First-principles data

| Compound | Symmetry | System | Theory | Remark | Surface energy σ [J/m^2] | experiment |
|---|---|---|---|---|---|---|
| RuPd2NiGe2(100) surface | P4_2/nmc, no. 137 | d_slab = 5.5 Å | r²SCAN | - | 1.61 | - |
| Hg2Zn3S4Se(100) surface | I-4m2, no. 119 | d_slab = 3.9 Å | r²SCAN | - | 0.31 | - |
| Sc3Ta2NbC6(010) surface | C2/m, no. 12 | d_slab = 4.8 Å | HSE | doubtful: it includes the strain energy of another functional's geometry | 3.69 | - |
| LaZr2Sn | Cmcm | (001) surface, 6.6 Å film | HISS | doubtful: it includes the strain energy of another functional's geometry | 1.52 | - |
| MnIr4(001) surface | I4/m, no. 87 | d_slab = 7.6 Å | HSE | not the ground state; doubtful: it includes the strain energy of another functional's geometry | 2.91 | - |
| MnFe4Ni(010) surface | Amm2, no. 38 | d_slab = 7.1 Å | PET-OMat-S (machine-learned potential) | - | 2.41 | - |
| Al2O3(001) surface | P2_1/c, no. 14 | d_slab = 5.0 Å | r2SCAN+D3(BJ)-ATM | - | 1.16 | Al2O3 (phase not stated): mean surface energy 0.905 J/m² (face) |
| Cs2RuCl6(110) surface | Fm-3m, no. 225 | d_slab = 3.6 Å | r2SCAN+D3(BJ) | doubtful: it includes the strain energy of another functional's geometry | 0.19 | - |
| Sc4Au2CuGa(11-20) surface | R-3m, no. 166 | d_slab = 11.7 Å | HSE | doubtful: it includes the strain energy of another functional's geometry | 1.28 | - |
| IrIn2O6(001) surface | Pnnm, no. 58 | d_slab = 8.7 Å | GGA-PBEsol | - | 1.31 | - |
| Ni4ZnO5(001) surface | Immm, no. 71 | d_slab = 21.9 Å | rigid-ion Morse (force field) | not the ground state | 2.07 | - |
| SrMg2Ag2Sn2(10-10) surface | R-3m, no. 166 | d_slab = 6.8 Å | MACE-MPA-0 (machine-learned potential) | - | 0.74 | - |
| In3GaP2Sb2(11-20) surface | R3m, no. 160 | d_slab = 8.6 Å | r²SCAN | - | 0.51 | - |
| CrCoPt2(100) surface | I4/mmm, no. 139 | d_slab = 3.7 Å | LDA | not the ground state; doubtful: it includes the strain energy of another functional's geometry | 3.10 | - |
| Cu2HgGeSTe3(010) surface | Cm, no. 8 | d_slab = 12.7 Å | GGA-PBEsol | - | 0.47 | - |
| RbHS | Cmcm | (100) surface, 12.2 Å film | BLYP | doubtful: it includes the strain energy of another functional's geometry | 0.11 | - |
| CuAlSSe | Cc | (010) surface, 11.5 Å film | PET-OMat-S (machine-learned potential) | - | 0.42 | - |
| LuInO3(100) surface | Pnma, no. 62 | d_slab = 11.4 Å | GGA-PBEsol | - | 1.34 | - |
| BaMg(110) surface | P4/mmm, no. 123 | d_slab = 12.2 Å | rev-vdW-DF2 | doubtful: it includes the strain energy of another functional's geometry | 0.51 | - |
| NaCd4As3(11-20) surface | R-3m, no. 166 | d_slab = 6.7 Å | r²SCAN | - | 0.56 | - |
| BaSrPtGe | R3m | (11-20) surface, 11.0 Å film | HSE | doubtful: it includes the strain energy of another functional's geometry | 0.59 | - |
| YGa3Al2(10-10) surface | P-3m1, no. 164 | d_slab = 7.8 Å | GGA-PBEsol | - | 1.10 | - |
| LuAgTe2(100) surface | P-42_1m, no. 113 | d_slab = 3.4 Å | r²SCAN | - | 0.58 | - |
| FeGaGe(010) surface | Fddd, no. 70 | d_slab = 6.4 Å | HSE | doubtful: it includes the strain energy of another functional's geometry | 0.81 | - |